Simulation summary

Ca5IrAu2 (space group Pbam, orthorhombic)
functional: r2SCAN
volume: 26.8 Å³ per atom

Co3(N2H4)2(N3)6 (space group P21/c, monoclinic)
functional: r2SCAN
magnetisation: 0.29 T

Ba5Sr2Ta3O15 (space group I4)
functional: r2SCAN
states at the Fermi level per eV per atom of its element (Ba 5d): 0.030
states at the Fermi level per eV per atom of its element (Sr 4d): 0.034
states at the Fermi level per eV per atom of its element (Ta 5d): 0.010
states at the Fermi level per eV per atom of its element (O 2p): 0.57

RhCu3 (space group Cmmm)
functional: r2SCAN
plasma frequency: 5.67 eV
rms Fermi velocity: 4.76 ×10⁵ m/s
resistivity times mean free path: 7.95 ×10⁻¹⁶ Ω m²
lowest plasma frequency: 5.02 eV
highest plasma frequency: 6.43 eV
resistivity times mean free path along best axis: 5.73 ×10⁻¹⁶ Ω m²

RbAg3ZrSe4 (space group P-43m, cubic)
functional: r²SCAN+rVV10 shifted to the HSE06 gap
refractive index at long wavelengths: 2.27
electronic permittivity: 5.14
refractive index at 589 nm: 2.42
onset of direct absorption at 1 per μm: 2.86 eV
calculated onset above band gap: 0.75 eV
onset of direct absorption at 10 per μm: 3.71 eV

Ba3Ag3In (space group Cmcm, orthorhombic)
functional: r2SCAN
interband ε2 (0.5 eV): 68
interband ε2 (0.75 eV): 48
interband ε2 (1 eV): 28
interband ε2 (1.25 eV): 24
interband ε2 (1.5 eV): 19
interband ε2 (2 eV): 13

FeCoP (space group P4/nmm, tetragonal)
functional: r2SCAN
permittivity at 633 nm (ε1): 11
permittivity at 633 nm (ε2): 26

KPb2BiCl8 (space group P2/m)
functional: r²SCAN+rVV10
distance to the next valence band: 0.58 eV

Hf3TaZn2 (space group P4/mmm, tetragonal)
functional: r2SCAN
interband ε2 (3 eV): 16
interband ε2 (5 eV): 8.3

AuCrO4 (space group P21/m, monoclinic)
functional: r²SCAN+U
shear modulus: 14.5 GPa
Young's modulus: 37.3 GPa
Poisson ratio: 0.28
density: 5.94 g/cm³
hydrostatic bulk modulus: 19.5 GPa
universal anisotropy index: 4.1

Sc3Hf4TiN8 (space group R-3m, rhombohedral)
functional: r2SCAN
interband ε2 (0.5 eV): 73
interband ε2 (0.75 eV): 21
interband ε2 (1 eV): 8.6
interband ε2 (1.25 eV): 5.0
interband ε2 (1.5 eV): 2.8
interband ε2 (2 eV): 1.2

BSeF (space group P21/m)
functional: r²SCAN+rVV10 shifted to the HSE06 gap
refractive index at 589 nm (at 23° from a): 1.84
refractive index at 589 nm (at 46° from c): 2.11
refractive index at 589 nm (along b): 2.34

SrGd2PtO5 (space group P4/mbm, tetragonal)
functional: r2SCAN
field gradient Vzz (Sr): -2.05 ×10²¹ V/m²
field gradient's asymmetry (Sr): 0.00
quadrupole coupling size (Sr): 15.2 MHz
highest NQR line (Sr): 2.53 MHz
field gradient Vzz (Gd): 8.74 ×10²¹ V/m²
field gradient's asymmetry (Gd): 0.42

Rb5NbS4Cl2 (space group Amm2, orthorhombic)
functional: HSE06
calculated least direct gap: 3.49 eV
calculated band gap with spin-orbit coupling: 3.49 eV

CsLuCr2O8 (space group P-3m1)
functional: r2SCAN
hole mass (in the ab plane): 4.3 m_e
hole mass (along c): 20 m_e

Ce2(C3H2O6)3·6H2O (space group R32)
functional: r²SCAN+rVV10 shifted to the HSE06 gap
refractive index at 589 nm (across c): 1.53
refractive index at 589 nm (along c): 1.49

CaIn5O8 (space group F-43m, cubic)
functional: r2SCAN
unscreened plasma energy of free electrons: 2.66 eV
lowest plasmon: 1.05 eV
interband onset: 1.13 eV
width of clear window above plasmon: 0.08 eV
sunlight absorbed by an opaque piece: 78 %
daylight through a 10 nm film: 93 %

Ba3Al2Bi4 (space group C2/c)
functional: r²SCAN+rVV10
elastic constant (C46): -1.2 GPa

InCrO4F (space group C2/m, monoclinic)
functional: r2SCAN
mean Bader charge (In): 2.15 e
mean Bader charge (Cr): 2.25 e
mean Bader charge (O): -0.92 e
mean Bader charge (F): -0.74 e

ordered K0.2Na0.8I (space group Immm, orthorhombic)
functional: r²SCAN+rVV10
volume: 34.9 Å³ per atom

KAu4In6 (space group P-6m2, hexagonal)
functional: r2SCAN
states at the Fermi level per eV per atom of its element (Au 5d): 0.071
states at the Fermi level per eV per atom of its element (In 5s): 0.10
states at the Fermi level per eV per atom of its element (In 5p): 0.33

ZnAu2O4 (space group I41/amd)
functional: r2SCAN
mean Bader charge (Zn): 1.41 e
mean Bader charge (Au): 1.20 e
mean Bader charge (O): -0.95 e

Rb2SrNpTe4 (space group P2/m, monoclinic)
functional: r²SCAN+rVV10 shifted to the HSE06 gap
calculated onset above band gap: 0.33 eV
onset of direct absorption at 10 per μm: 1.75 eV
direct absorption at 589 nm: 13 per μm
efficiency of an ideal solar cell 0.5 μm thick by direct absorption: 22.4 %

SrCoAgGe (space group P4/nmm, tetragonal)
functional: r2SCAN
largest spin moment within a sphere: 1.29 μB